{"formula": "YZn", "sg": "Cmcm", "xc": "DFT-r2SCAN", "remark": "the magnetic order is undecided", "magnetic moment [Bohr magnetons per atom]": 0.18}
{"formula": "trigonal ZnRh2Sr2", "sg": "P-3m1", "xc": "r²SCAN+rVV10", "magnetic moment [Bohr magnetons per atom]": 0.00}